- (101)-oriented alpha-cristobalite SiO2 with 4.9 Q3 Si-OH surface sites per nm², band of the bend of CH bonded to two C and Hf (the 5th highest in wavenumber of 6 such; 4 modes per cell) at the reacting site before the step O-Hf(C5H5)2Cl* + H2O → O-Hf(C5H5)2(OH)* + HCl (earlier: HfCp2Cl2 binds at O-H and loses Cl as HCl), computational cell 1.6 nm² in area: r²SCAN+rVV10 (remark: such values missed their lab check in r2SCAN+rVV10) lower end of the band's harmonic frequency range 919 cm^-1, ν̃_harm of the band's highest-wavenumber component 960 cm^-1, band position in the harmonic approximation with the electric vector perpendicular to the surface 922 cm^-1, ω_harm (E ∥ surface) 927 cm^-1
- amorphous InGaZnO4 surface carrying 6.9 × 10¹⁴ OH/cm², band of the symmetric C-H stretch of CH3 bonded to Al (2 modes per cell) at the reacting site before the step O-H* + O-AlMe2* → (O)2AlMe* + CH4 (earlier: AlMe3 monomer binds at O-H and loses Me as CH4), computational cell 1.2 nm² in area: r²SCAN+rVV10 (remark: such values missed their lab check in r2SCAN+rVV10; one small patch, and a learned potential made the glass; noisy force constants) lower end of the band's harmonic frequency range 2975 cm^-1, ν̃_harm of the band's highest-wavenumber component 2985 cm^-1, band position in the harmonic approximation with the electric vector perpendicular to the surface 2985 cm^-1, ω_harm (E ∥ surface) 2978 cm^-1
- amorphous Si3N4 with 4.3 NH2 and 4.3 NH per nm², band of the antisymmetric C-H stretch of CH3 bonded to Si (6 modes per cell) at the reacting site after the step N-H* + SiMe3(NMe2) → N-SiMe3* + HNMe2, 1.2 nm² cell: r²SCAN+rVV10 (remark: such values missed their lab check in r2SCAN+rVV10; one small patch, and a learned potential made the glass; the product may have lower forms) lower end of the band's harmonic frequency range 3071 cm^-1, ν̃_harm of the band's highest-wavenumber component 3102 cm^-1, band position in the harmonic approximation with the electric vector perpendicular to the surface 3082 cm^-1, ω_harm (E ∥ surface) 3090 cm^-1
- hydroxylated monoclinic HfO2(-111), with 2.3 terminal OH and 2.3 bridging OH per nm², band of the bend of OH bonded to two Hf (the higher in wavenumber of 2 such; 2 modes per cell) at the reacting site before the step O-H* + Si(nPr)Cl3 → O-Si(nPr)Cl2* + HCl, 1.3 nm² cell: r²SCAN+rVV10 (remark: such values missed their lab check in r2SCAN+rVV10) lower end of the band's harmonic frequency range 1081 cm^-1, ν̃_harm of the band's highest-wavenumber component 1089 cm^-1
- bare Ir(111), band of the antisymmetric C-H stretch of CH3 bonded to C (4 modes per cell) at the reacting site after the step ZnEt2 → ZnEt* + Et*, 1.0 nm² cell: r²SCAN+rVV10 (remark: such values missed their lab check in r2SCAN+rVV10; noisy force constants; the product may have lower forms) lower end of the band's harmonic frequency range 3006 cm^-1, ν̃_harm of the band's highest-wavenumber component 3054 cm^-1
- Ru(0001) (clean), band of the antisymmetric C-H stretch of CH3 bonded to three Ru (2 modes per cell) at the reacting site after the step SiMe3* → SiMe2* + Me* (earlier: SiMe3(NMe2) dissociates at its bond to NMe2), computational cell 1.0 nm² in area: r²SCAN+rVV10 (remark: such values missed their lab check in r2SCAN+rVV10; the product may have lower forms) lower end of the band's harmonic frequency range 2850 cm^-1, ν̃_harm of the band's highest-wavenumber component 2866 cm^-1